{"formula": "tetragonal Ga2Fe5Si", "sg": "I4/mmm", "case": "+0.75% biaxial strain parallel to (001)", "xc": "SevenNet-0 (machine-learned potential)", "strain energy per atom [meV/atom]": 0.501, "average in-plane normal stress (+ tensile, − compressive) [GPa]": 0.949}
{"formula": "CuC2N3", "sg": "Cmcm", "case": "+1% uniaxial strain along [001]", "xc": "r²SCAN+D3(BJ)", "strain energy per atom [meV/atom]": 0.169, "uniaxial stress (tension positive) [GPa]": 0.756}
{"formula": "orthorhombic NiCo2Fe5", "sg": "Cmm2", "case": "uniaxial strain ∥ [100]: +1%", "xc": "EAM (force field)", "strain energy per atom [meV/atom]": 0.267, "uniaxial stress (tension positive) [GPa]": 0.754}
{"formula": "monoclinic Hf6CN5", "sg": "C2/m", "case": "uniaxial strain ∥ [010]: -0.8%", "xc": "MACE-MPA-0 (machine-learned potential)", "strain energy per atom [meV/atom]": 0.894, "uniaxial stress (tension positive) [GPa]": -3.065}
{"formula": "monoclinic TiSn2HfS8", "sg": "C2/m", "case": "+1.2% biaxial strain parallel to (001)", "xc": "r²SCAN", "strain energy per atom [meV/atom]": 1.942, "average in-plane normal stress (+ tensile, − compressive) [GPa]": 1.232}
{"formula": "trigonal Pt2Co9Fe", "sg": "P3m1", "case": "+3% biaxial strain parallel to (11-20)", "xc": "EAM (force field)", "strain energy per atom [meV/atom]": 16.36, "average in-plane normal stress (+ tensile, − compressive) [GPa]": 7.549}
{"formula": "trigonal Fe5Ge", "sg": "P-3m1", "case": "-0.5% biaxial strain parallel to (11-20)", "xc": "PET-OMat-S (machine-learned potential)", "strain energy per atom [meV/atom]": 0.532, "average in-plane normal stress (+ tensile, − compressive) [GPa]": -1.474}
{"formula": "Ba3SrGe2O6", "sg": "P-3m1", "case": "-2% biaxial strain in the (10-10) plane", "xc": "PET-OMat-S (machine-learned potential)", "strain energy per atom [meV/atom]": 1.649, "average in-plane normal stress (+ tensile, − compressive) [GPa]": -1.399}
{"formula": "GeSe2", "sg": "I-42d", "case": "-1.5% biaxial strain in the (110) plane, other dimensions held", "xc": "r²SCAN", "strain energy per atom [meV/atom]": 2.196, "average in-plane normal stress (+ tensile, − compressive) [GPa]": -0.863}
{"formula": "orthorhombic Ga3Al5N8", "sg": "C222", "case": "uniaxially strained by +1.5% along [100], zero transverse strain", "xc": "PET-MAD-S 1.6 (machine-learned potential)", "strain energy per atom [meV/atom]": 3.343, "uniaxial stress (tension positive) [GPa]": 8.145}
{"formula": "rhombohedral Hg3CdS2Te2", "sg": "R3m", "case": "uniaxial strain ∥ [1-100]: -1%", "xc": "MACE-MPA-0 (machine-learned potential)", "strain energy per atom [meV/atom]": 0.375, "uniaxial stress (tension positive) [GPa]": -0.369}
{"formula": "monoclinic AlCu2Ag", "sg": "Pm", "case": "uniaxially strained by +2.4% along [010], zero transverse strain", "xc": "PET-OMAD-S (machine-learned potential)", "strain energy per atom [meV/atom]": 3.996, "uniaxial stress (tension positive) [GPa]": 3.708}
{"formula": "cubic Co4YNaO8", "sg": "F-43m", "case": "-2% biaxial strain parallel to (001)", "xc": "PET-OMat-S (machine-learned potential)", "strain energy per atom [meV/atom]": 2.727, "average in-plane normal stress (+ tensile, − compressive) [GPa]": -2.413}
{"formula": "tetragonal AlIn3As2Sb2", "sg": "P-4m2", "case": "uniaxial strain ∥ [100]: +2.4%", "xc": "BEEF-vdW", "strain energy per atom [meV/atom]": 3.141, "uniaxial stress (tension positive) [GPa]": 1.365}
{"formula": "trigonal ZrSe2O6", "sg": "P-3m1", "case": "-3% biaxial strain parallel to (0001)", "xc": "r²SCAN+D3(BJ)", "strain energy per atom [meV/atom]": 17.05, "average in-plane normal stress (+ tensile, − compressive) [GPa]": -5.713}
{"formula": "Ta3Ti2W3", "sg": "Immm", "case": "+1.6% uniaxial strain along [001], other dimensions held", "xc": "EAM (force field)", "strain energy per atom [meV/atom]": 4.115, "uniaxial stress (tension positive) [GPa]": 4.761}
{"formula": "Cd3Be2Se4Te", "sg": "R3m", "case": "+3% uniaxial strain along [0001]", "xc": "r²SCAN", "strain energy per atom [meV/atom]": 6.681, "uniaxial stress (tension positive) [GPa]": 2.874}
{"formula": "hexagonal Ti2GeN", "sg": "P6_3/mmc", "case": "under +6.75% shear between [0001] and [1-100]", "xc": "SevenNet-l3i5 (machine-learned potential)", "strain energy per atom [meV/atom]": 11.91, "τ [GPa]": 4.331}
{"formula": "cubic InRhRuHf", "sg": "P-43m", "case": "+1.5% biaxial strain parallel to (111)", "xc": "GAM", "strain energy per atom [meV/atom]": 7.596, "average in-plane normal stress (+ tensile, − compressive) [GPa]": 5.302}
{"formula": "tetragonal ZnCdGeSe4", "sg": "I-4", "case": "-4.5% biaxial strain parallel to (001)", "xc": "LDA", "strain energy per atom [meV/atom]": 29.35, "average in-plane normal stress (+ tensile, − compressive) [GPa]": -4.526}
{"formula": "orthorhombic Al3B4P5As2", "sg": "Imm2", "case": "+0.75% biaxial strain parallel to (010)", "xc": "rMS-RPBEl", "strain energy per atom [meV/atom]": 1.506, "average in-plane normal stress (+ tensile, − compressive) [GPa]": 2.043}
{"formula": "trigonal CrW2Se4Te2", "sg": "P3m1", "case": "-0.75% biaxial strain parallel to (0001)", "xc": "rev-vdW-DF2", "strain energy per atom [meV/atom]": 1.592, "average in-plane normal stress (+ tensile, − compressive) [GPa]": -1.491}
{"formula": "MoPt3", "sg": "Pm-3m", "case": "+1.5% biaxial strain in the (001) plane", "xc": "MEAM (force field)", "strain energy per atom [meV/atom]": 3.795, "average in-plane normal stress (+ tensile, − compressive) [GPa]": 2.602}
{"formula": "tetragonal Pd4TiSc3", "sg": "I4/mmm", "case": "(001) plane strained biaxially by +2%, remaining dimensions unchanged", "xc": "PET-MAD-S 1.6 (machine-learned potential)", "strain energy per atom [meV/atom]": 9.809, "average in-plane normal stress (+ tensile, − compressive) [GPa]": 4.335}